Simulation summary

* Ca2Pt3Al (space group R-3m): r²SCAN density of states at the Fermi energy including spin-orbit interaction 0.43 per eV per atom, spin-orbit-corrected cohesive energy E_coh 4.95 eV per atom
* K₂Ag₂GeSe₄ (space group Fddd): r²SCAN+rVV10 shifted to the HSE06 gap index of refraction along a at a wavelength of 589 nm 2.62, refractive index n along [010] at λ = 589 nm 2.60, refractive index nc at 589 nm 2.84
* TlIn(CO₃)₂ (space group C2/c): r²SCAN 11 component of the elastic stiffness tensor in Voigt notation 103 GPa, 12 component of the elastic stiffness tensor in Voigt notation 79.7 GPa, 13 component of the elastic stiffness tensor in Voigt notation 29.3 GPa, 22 component of the elastic stiffness tensor in Voigt notation 142 GPa, 23 component of the elastic stiffness tensor in Voigt notation 22.1 GPa, 33 component of the elastic stiffness tensor in Voigt notation 69.4 GPa
* NbVO₅ (space group P4/nmm): r²SCAN K/G 1.96, longitudinal speed of sound 6.31 km/s, speed of sound (transverse waves) 3.48 km/s, average speed of sound 3.87 km/s, θD 486 K, minimum lattice thermal conductivity κ_min 1.3 W/m·K
* Cs₄Bi₂MnCl₁₂ (space group R3̄m): r²SCAN+U+rVV10 magnetization M 0.0 μB/atom
* pyrite IrO₂: r²SCAN ε2^inter(3 eV) 3.1, ε2^inter(5 eV) 5.4
* ScFeIr (space group Imma): HSE calculated band gap 0.0 eV
* C₁₄H₁₄Cu₂I₂N₄ (space group C2/c): r²SCAN+rVV10 minimum carbon–hydrogen bond distance d_min 1.08 Å, minimum carbon–nitrogen bond distance d_min 1.28 Å, NN C–C separation 1.38 Å, minimum copper–nitrogen bond distance d_min 2.03 Å, minimum copper–iodine bond distance d_min 2.59 Å
* Y₂Ni₄Sn₃ (space group Cmce): r²SCAN minimum nickel–tin bond distance d_min 2.56 Å, minimum yttrium–nickel bond distance d_min 2.79 Å
* Tl₂PuO₂F₄ (space group C2/m): r²SCAN shifted to the HSE06 gap photon energy at which the direct absorption coefficient reaches 1 μm⁻¹ 3.84 eV, calculated excess of the optical onset over the energy gap 0.69 eV, photon energy at which the direct absorption coefficient reaches 10 μm⁻¹ 5.07 eV, α_dir(589 nm) 0.00 per μm, ideal solar cell efficiency for a 0.5 μm thick absorber with direct absorption only 0.5 %
* CaLaAu2 (space group P21/m): r²SCAN λ_dip (reflectance) 440 nm, reflectivity at the bottom of the spectral dip 30 %
* Fe₂Pt₈Al (space group C2/m): r²SCAN calculated band gap 0.0 eV
* La₄AgCu₆S₁₀ (space group P1̄): r²SCAN silver electric field gradient (Vzz) 3.70 ×10²¹ V/m², EFG asymmetry parameter η at the Ag site 0.98
* RaRuCl6 (space group C2/c): r²SCAN+rVV10 Ru 4d orbital occupancy per atom 6.3, centre of gravity of the occupied Ru 4d states with respect to the top of the valence band -3.35 eV, Cl 3p orbital occupancy per atom 5.4, centre of gravity of the occupied Cl 3p states with respect to the top of the valence band -2.67 eV
* Rb₃Ca₂Cl₇ (space group I4/mmm): r²SCAN+rVV10 electron band mass 0.46 m₀
* La2Pd6BSb (space group R-3m): r²SCAN antimony electric field gradient (Vzz) 2.26 ×10²¹ V/m², EFG asymmetry parameter η at the Sb site 0.00, absolute value of the nuclear quadrupole coupling constant of antimony 29.7 MHz, highest-frequency Sb NQR line 8.90 MHz
* C₁₄H₁₅FN₂O₂S (space group P1̄): r²SCAN+rVV10 average C Bader charge 0.29 e, average H Bader charge 0.11 e, average O Bader charge -1.20 e, average N Bader charge -1.30 e, average S Bader charge -0.07 e, average F Bader charge -0.70 e
* Pa2H2Te3 (space group Immm): HSE max abs(m) in Pa atomic spheres 0.76 μ_B
* Mn₂HfSe₆ (space group C2/m): r²SCAN + spin-orbit coupling MAE density 0.098 MJ/m³, magnetocrystalline energy 0.062 meV per magnetic atom
* PdAu (space group C2/m): r²SCAN average Bader volume of Pd 15.2 Å³, average Bader volume of Au 17.2 Å³
* LiPaPt₆ (space group P4/mmm): r²SCAN DOS at EF 0.70 per eV per atom
* SrHgGeSe4 (space group Ama2): r²SCAN+rVV10 shear modulus G 18.7 GPa, tensile modulus 47.9 GPa, Poisson's coefficient ν 0.28, crystallographic density Dx 5.78 g/cm^3, incompressibility K 35.4 GPa, A^U 0.46; vs experiment: density = 5.814 g/cm³ (orthorhombic, 153 K, calculated from the unit cell)
* Sc3PdZn2 (space group P-3m1): r²SCAN 400–700 nm absorption cross section per volume of a sphere in water in the small-particle limit 22 μm²/μm³, 700–1350 nm absorption cross section per volume of a sphere in water in the small-particle limit 9.4 μm²/μm³
* PbVO₃Cl (space group Pnma): r²SCAN+rVV10 shifted to the HSE06 gap index of refraction along a at a wavelength of 589 nm 2.38, refractive index n along [010] at λ = 589 nm 2.46, refractive index nc at 589 nm 2.34